Calculated properties

Within r2SCAN, CdIrF6 (space group R-3) is found to have a bulk modulus of 29 GPa.

Within N12, monoclinic CdCu2SeSnTe3 (space group Cm) is found to have a volume of 28.4 Å³ per atom.